[LAK on r²SCAN geometries] amorphous indium gallium zinc oxide with an atomic ratio of In:Ga:Zn = 3:1:2, Ga atom (bonded to 5 O; 2.38 Å from the defect) at interstitial H (charge -1; as a hydroxyl; nearest metals Zn at 2.3 Å, Ga at 2.4 Å, Zn at 2.7 Å, In at 2.8 Å and Ga at 2.8 Å) (remark: such values missed their lab check; a learned potential made the glass; it may ionize in a larger cell; metals trap two of the electrons, and in HSE06 such forms are almost never as stable as charge +1; includes a lasting rearrangement of the glass): quadrupole coupling C_Q of ⁷¹Ga = -19.9 MHz
[r²SCAN+rVV10//rev-vdW-DF2] CH₂CHCCH₂/Rh(111) (remark: the same calculation in rev-vdW-DF2 missed its lab check; the slab's lower magnetic state isn't used): formation energy (against CH4(g) and H2(g)) = 3.19 eV